First-principles data

r2SCAN+rVV10 predicts that KCuSnTe3 in P21/m has a states at the Fermi level of 0.10 per eV per atom.

DFT-r2SCAN gives Sr5CaMg6 in Immm a states at the Fermi level of 0.84 per eV per atom.

DFT-r2SCAN gives Lu2Ir3Si5 in Ibam a states at the Fermi level of 0.31 per eV per atom.

DFT-r2SCAN gives ordered Sc3In1.5Ga0.5 in P21/m a states at the Fermi level of 0.69 per eV per atom.